Simulation summary

When the reaction Ni(SMe2)2* + 2 Cl* → Ni vacancy + NiCl2(SMe2)2(g) at a top Ni atom (originally bonded to 5 Cl) on NiCl2 (10-14) (surface unit cell of 1.44 nm²) is calculated with rev-vdW-DF2//r2SCAN+rVV10 (remark: not checked against measurements; another spin state is close in energy), the desorption energy of the etch product is 2.53 eV. When V replacing Ti at the metal-centered coherent twin boundary (cations on the twin plane), (111), in NTi (Fm-3m, cubic) is calculated with r²SCAN (remark: not checked against measurements), the segregation energy (on the site nearest the fault plane, negative if bound) is 0.111 eV, the segregation energy (on the lowest site near the fault, negative if bound) is 0.027 eV and the change in the fault energy per 1% of sites (estimated for a dilute random solution) is 2.5 mJ/m².